First-principles data

Within DD-r2SCANH with spin-orbit coupling, HgO5Si2 (C2, No. 5) is found to have a lowest direct band-to-band transition energy minus band gap in DD-r2SCANH of 0.35 eV. Within DD-r2SCANH with spin-orbit coupling, Ag2BeCs2P2 (C2/m, No. 12) is found to have a lowest direct band-to-band transition energy minus band gap in DD-r2SCANH of 0.14 eV. Within DD-r2SCANH with spin-orbit coupling, PRhSe (P213, No. 198) is found to have a lowest direct band-to-band transition energy minus band gap in DD-r2SCANH of 0.31 eV. Within DD-r2SCANH with spin-orbit coupling, F2HfO3Te (P-1, No. 2) is found to have a lowest direct band-to-band transition energy minus band gap in DD-r2SCANH of 0.04 eV. Within DD-r2SCANH with spin-orbit coupling, BeO3Th (Pm-3m, No. 221) is found to have a lowest direct band-to-band transition energy minus band gap in DD-r2SCANH of 0.00 eV. O7STe2 (Pmn21, No. 31) was studied in DD-r2SCANH with spin-orbit coupling, where its lowest direct band-to-band transition energy minus band gap in DD-r2SCANH equals 0.04 eV. CdCsNaO2 (C2/c, No. 15) was studied in DD-r2SCANH with spin-orbit coupling, where its lowest direct band-to-band transition energy minus band gap in DD-r2SCANH equals 0.00 eV. K2Se3 (P21212, No. 18) was studied in DD-r2SCANH with spin-orbit coupling, where its lowest direct band-to-band transition energy minus band gap in DD-r2SCANH equals 0.00 eV. HfLi2MgO4 (I-4m2, No. 119) was studied in DD-r2SCANH with spin-orbit coupling, where its lowest direct band-to-band transition energy minus band gap in DD-r2SCANH equals 0.19 eV. Within DD-r2SCANH with spin-orbit coupling, Cl5Rb2Sc (P4/mmm, No. 123) is found to have a lowest direct band-to-band transition energy minus band gap in DD-r2SCANH of 0.06 eV. Within DD-r2SCANH with spin-orbit coupling, CsLiCd3O4 (Cm) is found to have a lowest direct band-to-band transition energy minus band gap in DD-r2SCANH of 0.01 eV. Within DD-r2SCANH, Li3PS4 (Pmn21, No. 31) is found to have a lowest direct band-to-band transition energy minus band gap in DD-r2SCANH of 0.00 eV.